formula	case	functional	remark	adsorption energy of the intact molecule, negative when bound [eV]
amorphous SiO2 slab terminated by 4.1 F per nm²	RuO4 adsorbed, slab cell with a surface area of 1.45 nm²	rev-vdW-DF2//r2SCAN+rVV10	not checked against measurements; one patch of a glass that a learned potential made; the slab has a lower form	-0.40